With vdW-DF-C09, we obtain for ScHfGa in P4/nmm, no. 129 a density of states within about 0.2 eV of the Fermi energy of 0.817 states/eV per atom.

Calculations on Sr$_{2}$AuP in R3m, no. 160 with r2SCAN+D4 yield an electron effective mass m* of 0.40 mₑ.